First-principles data

Calculations on a defect pair of a substitutional F impurity at the O site and an Al vacancy in alpha-alumina (charge 0, spin 1, about C1 symmetry, nucleus: Al with 6 O at 1.82 to 1.99 Å, 1.93 Å from the atom with the most spin) with PBEsol on HSE06 geometries yield a ²⁷Al CQ of 3.33 MHz and a site spin magnetisation (Voronoi-cell integration) of -0.003 electrons.

Calculations on an Al-on-N antisite defect in wurtzite aluminum nitride (charge 0, spin 1, about C3v symmetry, nucleus: Al with 3 N at 1.90 Å and 1 Al at 2.29 Å, 2.29 Å from the atom with the most spin) with PBEsol on HSE06 geometries yield a ²⁷Al CQ of 0.14 MHz and a site spin magnetisation (Voronoi-cell integration) of -0.001 electrons.

With r2SCAN on HSE06 geometries, we obtain for a defect pair of a substitutional Al impurity at the Si site and a substitutional F impurity at the O site in alpha-quartz silica (charge -1, spin 1/2, about C1 symmetry, nucleus: Al with 3 O at 1.71 to 1.73 Å and 1 F at 1.76 Å, part of the defect, 2.97 Å from the atom with the most spin) (remark: this charge is never the stable one) a ²⁷Al CQ of 7.30 MHz and a site spin magnetisation (Voronoi-cell integration) of 0.041 electrons.

Calculations on a substitutional Al impurity at the Si site in 4H-silicon carbide (4H polytype, charge 0, spin 1/2, on the hexagonal site of Si, about C1 symmetry, nucleus: Al with 4 C at 1.97 to 2.01 Å, part of the defect, 2.01 Å from the atom with the most spin) with HSE06 (remark: the cell is far too small for this state; sensitive to the k-mesh) yield a ²⁷Al CQ of 4.19 MHz, an electric field gradient asymmetry parameter of 0.45, a site spin magnetisation (Voronoi-cell integration) of 0.014 electrons, a site-projected net spin of s character (PAW sphere) of -0.002 electrons, a l = 1 component of the spin population in the atom's PAW sphere of 0.009 electrons and a d contribution to the site's PAW-sphere spin magnetisation of 0.006 electrons.

Calculations on a defect pair of a substitutional Al impurity at the Hf site and a H interstitial in baddeleyite-type hafnium oxide (charge +1, spin 1/2, about C1 symmetry, nucleus: Al with 6 O at 1.87 to 2.18 Å, part of the defect, 2.93 Å from the atom with the most spin) with PBEsol on HSE06 geometries (remark: a lower, rearranged state exists) yield a ²⁷Al CQ of 6.66 MHz and a site spin magnetisation (Voronoi-cell integration) of -0.002 electrons.

Calculations on Al on Ga's site next to a vacancy of Zn in InGaZnO4 [P2/m] (Ga and Zn ordered in rows, charge -1, spin 1/2, about C1 symmetry, nucleus: Al with 5 O at 1.81 to 1.99 Å, part of the defect, 3.98 Å from the atom with the most spin) with r2SCAN on HSE06 geometries (remark: this charge is never the stable one) yield a ²⁷Al CQ of 2.01 MHz and a site spin magnetisation (Voronoi-cell integration) of 0.000 electrons.